Computed values

When Cd₂MgSeTe₂ (space group Cm) is calculated with DFT-PBE, the formation enthalpy is -0.71 eV per atom.

When InAlNSb (space group Cm) (+1% biaxial strain in the (010) plane) is calculated with PET-MAD-S 1.6 (machine-learned potential), the atomic volume is 20.4 Å³ per atom.